Calculated properties

[HSE06-D3//r2SCAN+rVV10] SiMe3(OEt) adsorbed on α-cristobalite SiO2(101) with 4.9 single silanols per nm², intact molecule, surface coverage 0.61 nm^-2 (remark: the same calculation in r2SCAN+rVV10 missed its lab check): E_slab+ads − E_slab − E_ads,free = -0.93 eV